## Al<sub>2</sub>TeSe, neutral tellurium monovacancy (V<sub>Te</sub>) in a sheet, 36-atom supercell, elemental reference states
LDA results
remark: doubtful: it includes the strain energy of another functional's geometry
E<sub>form</sub>: 2.19 eV

## IrPt (R-3m), neutral Pt vacancy, 32-atom cell, Ir-rich
r²SCAN results
remark: doubtful
E<sub>form</sub>: 1.12 eV

## ZrTiSi2 (Pmn21), neutral N interstitial, 32-atom cell, from the pure elements
PET-OMat-S (machine-learned potential) results
E<sub>form</sub>: 0.22 eV

## C15b HfNi<sub>5</sub>, neutral hafnium-on-nickel antisite defect (Hf<sub>Ni</sub>) (16-fold site), Ni-rich environment, 24 atoms per supercell
PET-OMat-S (machine-learned potential) results
E<sub>form</sub>: 0.78 eV

## CuCrS<sub>2</sub> (R3m), neutral sulfur self-interstitial (S<sub>i</sub>), 28-atom supercell, elemental reference states
r²SCAN results
E<sub>form</sub>: 1.90 eV

## Al4As3Sb (P3m1), neutral Al vacancy (site 1 of 4), 32-atom cell, from the pure elements
GGA-PBEsol results
E<sub>form</sub>: 3.33 eV

## CdHgPI (Pmm2), neutral Hg vacancy, 32-atom cell, from the pure elements
r2SCAN+rVV10 results
remark: doubtful: it includes the strain energy of another functional's geometry
E<sub>form</sub>: 1.95 eV

## AuSn (Cmcm), neutral tin monovacancy (V<sub>Sn</sub>), biaxially strained by -1.5% in the (11-20) plane, supercell of 32 atoms, tin-rich
GGA-PBEsol results
E<sub>form</sub>: 1.34 eV

## ZnIn2Se4 (I-4), neutral In-on-Zn antisite, 35-atom cell, from the pure elements
MS2 results
remark: doubtful: it includes the strain energy of another functional's geometry
E<sub>form</sub>: 1.36 eV

## L21 TiRu<sub>2</sub>Al, neutral ruthenium monovacancy (V<sub>Ru</sub>), 32-atom supercell, elemental reference states
r²SCAN results
E<sub>form</sub>: 2.49 eV

## TiGeO<sub>4</sub> (P-42<sub>1</sub>m), neutral oxygen self-interstitial (O<sub>i</sub>), 24-atom supercell, elemental reference states
MACE-MPA-0 (machine-learned potential) results
E<sub>form</sub>: 2.12 eV

## Zn<sub>2</sub>SeTe (P3m1), neutral tellurium monovacancy (V<sub>Te</sub>) (site 2 of 2), 32-atom supercell, elemental reference states
GGA-PBE results
E<sub>form</sub>: 2.78 eV

## NaLiNb2O6 (R3), neutral Li interstitial, 40-atom cell, from the pure elements
MACE-MPA-0 (machine-learned potential) results
E<sub>form</sub>: -1.16 eV

## IrCo<sub>2</sub> (Immm), neutral iridium monovacancy (V<sub>Ir</sub>), biaxially strained by +4.5% in the (010) plane, supercell of 24 atoms, cobalt-rich
PET-OMat-S (machine-learned potential) results
E<sub>form</sub>: 2.02 eV

## HCdOCl (P6<sub>3</sub>mc), neutral cadmium self-interstitial (Cd<sub>i</sub>), 32-atom supercell, elemental reference states
r²SCAN results
remark: doubtful: it includes the strain energy of another functional's geometry
E<sub>form</sub>: 2.64 eV

## CsKAg<sub>4</sub>Cl<sub>4</sub>IBr (Pm), neutral lithium in an interstitial position (Li<sub>i</sub>), 24-atom supercell, elemental reference states
PBE+D3 results
remark: doubtful: it includes the strain energy of another functional's geometry
E<sub>form</sub>: -1.29 eV

## YScTa<sub>2</sub>O<sub>8</sub> (P2), neutral oxygen monovacancy (V<sub>O</sub>) (next to 1 Sc, 1 Ta and 1 Y), 24-atom supercell, elemental reference states
GGA-PBE results
E<sub>form</sub>: 6.73 eV

## MnMoO4 (P2/c), neutral Li interstitial, 24-atom cell, from the pure elements
LDA results
remark: not the ground state
E<sub>form</sub>: -1.87 eV

## HfVO<sub>4</sub> (Cmmm), neutral oxygen monovacancy (v<sub>O</sub>) (next to 2 Hf and 1 V), 24-atom supercell, elemental reference states
GGA-PBE results
E<sub>form</sub>: 4.91 eV

## HfZr<sub>3</sub>O<sub>8</sub> (Amm2), neutral oxygen monovacancy (V<sub>O</sub>) (site 3 of 6), 24-atom supercell, elemental reference states
SevenNet-0 (machine-learned potential) results
E<sub>form</sub>: 6.27 eV

## LaYTa<sub>2</sub>O<sub>8</sub> (C2), neutral tantalum monovacancy (V<sub>Ta</sub>) (site 2 of 2), 24-atom supercell, elemental reference states
MACE-MPA-0 (machine-learned potential) results
E<sub>form</sub>: 12.61 eV

## Bi<sub>2</sub>Sb<sub>2</sub>Se<sub>3</sub>Te<sub>3</sub> (P-1), neutral tellurium-on-bismuth antisite defect (Te<sub>Bi</sub>), 30-atom supercell, elemental reference states
RPBE+D3 results
remark: doubtful: it includes the strain energy of another functional's geometry
E<sub>form</sub>: 1.30 eV

## RbNaH<sub>2</sub>O<sub>2</sub> (Pm), neutral oxygen monovacancy (V<sub>O</sub>) (6-fold site), 36-atom supercell, elemental reference states
GGA-PBEsol results
E<sub>form</sub>: 3.64 eV

## HfZrSe<sub>2</sub>Te<sub>2</sub> (P3m1), neutral zirconium monovacancy (V<sub>Zr</sub>), 24-atom supercell, elemental reference states
r2SCAN+D3(BJ) results
remark: doubtful: the cell, or its vacuum, may be too small for this result
E<sub>form</sub>: 5.47 eV

## anatase-type ZrO<sub>2</sub> (I4<sub>1</sub>/amd), neutral oxygen monovacancy (V<sub>O</sub>), Zr-rich environment, 30 atoms per supercell
LDA results
remark: doubtful: it includes the strain energy of another functional's geometry
E<sub>form</sub>: 1.30 eV

## SnSi<sub>4</sub>Ge<sub>5</sub> (Cm), neutral germanium monovacancy (V<sub>Ge</sub>) (site 3 of 5), 30-atom supercell, elemental reference states
GGA-PBE results
E<sub>form</sub>: 1.94 eV

## delta′-Ti<sub>2</sub>N, neutral hydrogen in an interstitial position (H<sub>i</sub>), Ti-rich environment, 30 atoms per supercell
GGA-PBEsol results
remark: doubtful: it includes the strain energy of another functional's geometry
E<sub>form</sub>: -0.79 eV

## Sc2Ga2SiO8 (C2/m), neutral O vacancy (next to 3 Ga and 1 Sc), 39-atom cell, from the pure elements
GGA-PBEsol results
E<sub>form</sub>: 4.87 eV

## KMgScN<sub>2</sub> (P-4m2), neutral magnesium monovacancy (V<sub>Mg</sub>), 40-atom supercell, elemental reference states
r2SCAN+D3(BJ) results
E<sub>form</sub>: 4.81 eV

## Mg<sub>3</sub>CdCu<sub>8</sub> (P-4m2), neutral copper monovacancy (V<sub>Cu</sub>) (site 1 of 2), 24-atom supercell, elemental reference states
r²SCAN results
E<sub>form</sub>: 1.07 eV

## GaAl<sub>2</sub>BAs<sub>4</sub> (Pm), neutral gallium monovacancy (V<sub>Ga</sub>), 32-atom supercell, elemental reference states
MACE-MPA-0 (machine-learned potential) results
E<sub>form</sub>: 2.03 eV

## WMoSe<sub>3</sub>Te (P3m1), neutral molybdenum monovacancy (V<sub>Mo</sub>) (next to 3 Se and 3 Te), 36-atom supercell, elemental reference states
SevenNet-l3i5+D3(BJ) (machine-learned potential) results
E<sub>form</sub>: 2.60 eV